RPBE run on Cl at the (114)[11̄0] Σ9 STGB of fcc Cu, solute concentration per unit boundary area: 0.92 nm⁻² (remark: the same calculation in r2SCAN missed its lab check; a lower structure may exist) finished: strongest-binding-site segregation energy, relative to the most stable site in bulk Cu (negative if bound) = -0.49 eV